NbWSe3Te in P3m1, #156, (0001) plane strained biaxially by +3%
functional: PBE+D3(BJ)
lattice strain Δd/d0 of the (0001) planes: -1.171 %